With optB86b-vdW on r2SCAN geometries, we obtain for vacancy-mediated migration of copper in nickel silicide Ni3Si (space group Pm-3m, No. 221) (Ni sublattice, paired with V_Ni, rich limits at the elemental references or the onset of spontaneous vacancy formation, other compounds not considered) (remark: the same calculation in r2SCAN missed its lab check; an upper bound; diffusion in real samples may be far faster) a diffusion activation energy at the equilibrium vacancy concentration under Ni-rich conditions of 2.47 eV and a diffusion activation energy at the equilibrium vacancy concentration under Si-rich conditions of 1.87 eV.